DFT results

LDA on r2SCAN+rVV10 geometries run on a free-standing (011) film of 8 cation layers cut from polar orthorhombic (Pca21) Hf0.5Zr0.5O2, polar axis c, Hf and Zr in alternate planes, with 3 × (O replaced by 2 F) on each face per 37 Å² cell (remark: not checked against measurements; includes the effect of the field from its faces' net charge) finished: energy measured from bulk monoclinic (P21/c) and reservoirs of free HF and H2O at 0 K = -205.4 meV per cation